First-principles data

| formula | case | method | remark | result |
|---|---|---|---|---|
| amorphous ternary oxide containing gallium and zinc in a mole ratio of 2 to 1 | O atom (bonded to 3 Ga; 2.80 Å from the defect) at interstitial H (charge -1; as H on metal; nearest metals Ga at 1.6 Å, Ga at 2.1 Å, Ga at 2.9 Å, Zn at 3.1 Å and Zn at 3.2 Å) | r2SCAN | such values missed their lab check; a learned potential made the glass; usually not the lowest form at this charge; includes a lasting rearrangement of the glass | quadrupole coupling C_Q of ¹⁷O 5.17 MHz; field-gradient asymmetry η 0.60 |
| Ga₂O₃ with an amorphous structure | O atom (bonded to 3 Ga; 2.46 Å from the defect) at an O vacancy (charge +2; the missing O was bonded to 3 Ga; nearest metals Ga at 2.1 Å, Ga at 2.1 Å, Ga at 2.3 Å, Ga at 2.7 Å and Ga at 3.1 Å) | LAK on r²SCAN geometries | such values missed their lab check; a learned potential made the glass | quadrupole coupling C_Q of ¹⁷O 5.65 MHz |
| amorphous In-Ga oxide (In:Ga = 1:1) | O atom (bonded to 2 In and 1 Ga at 1.85 to 2.22 Å), defect-free, quenched sample 2 | HSE06 on r²SCAN geometries | such values missed their lab check; a learned potential made the glass; the sign means little, as η is near 1 | quadrupole coupling C_Q of ¹⁷O 2.93 MHz |
| amorphous InGaZnO_x (In/Ga/Zn molar ratio 3/2/1) | O atom (bonded to 2 In and 1 Ga at 1.81 to 2.15 Å), melt-quench model no. 2, without defects | r²SCAN with semicore states | such values missed their lab check; a learned potential made the glass | quadrupole coupling C_Q of ¹⁷O 4.15 MHz |
| amorphous InGaZnO_x (In/Ga/Zn molar ratio 1/1/4) | O atom (bonded to 1 Ga and 2 Zn; 2.30 Å from the defect) at an O vacancy (charge +2; the missing O was bonded to 1 In and 3 Zn; nearest metals In at 1.6 Å, Zn at 2.5 Å, Zn at 2.5 Å, Zn at 2.7 Å and Ga at 3.0 Å) | LAK on r²SCAN geometries | such values missed their lab check; a learned potential made the glass | quadrupole coupling C_Q of ¹⁷O 4.52 MHz |
| amorphous InGaZnO₄ with a low mass density of 4.75 g cm⁻³ | O atom (bonded to 2 Ga and 1 Zn at 1.78 to 1.98 Å), melt-quench model no. 7, without defects | r²SCAN with semicore states | such values missed their lab check; a learned potential made the glass; the sign means little, as η is near 1 | quadrupole coupling C_Q of ¹⁷O -4.57 MHz |
| amorphous InGaZnO_x (In/Ga/Zn molar ratio 2/1/1) | O atom (bonded to 3 In at 2.00 to 2.11 Å), melt-quench model no. 5, without defects | HSE06 on r²SCAN geometries | such values missed their lab check; a learned potential made the glass | quadrupole coupling C_Q of ¹⁷O 5.05 MHz |
| amorphous ternary oxide containing indium and zinc in a mole ratio of 5 to 1 | O atom (bonded to 3 In; 3.54 Å from the defect) at interstitial H (charge -1; as H on metal; nearest metals In at 2.0 Å, In at 2.0 Å, In at 2.7 Å, In at 3.1 Å and In at 3.2 Å) | HSE06 on r²SCAN geometries | such values missed their lab check; a learned potential made the glass; usually not the lowest form at this charge; includes a lasting rearrangement of the glass | quadrupole coupling C_Q of ¹⁷O 5.47 MHz |